Task: estimate the r2SCAN meta-GGA result for a Ga atom (bonded to 5 O; 3.87 Å from the defect) at interstitial H (charge -1; as a hydroxyl; nearest metals Ga at 2.6 Å, Ga at 2.6 Å, Ga at 2.7 Å, Ga at 2.8 Å and Ga at 3.0 Å) in indium gallium oxide (amorphous, 1 In per 5 Ga) (remark: such values missed their lab check; a learned potential made the glass; metals trap two of the electrons, and in HSE06 such forms are almost never as stable as charge +1; includes a lasting rearrangement of the glass).
Answer: ⁷¹Ga quadrupolar coupling constant C_Q 28.5 MHz and asymmetry parameter of the nuclear quadrupole interaction 0.55